Rb2Ag2Ti2PN3 [Fmm2, orthorhombic] by PW91 => volume 21.7 Å³ per atom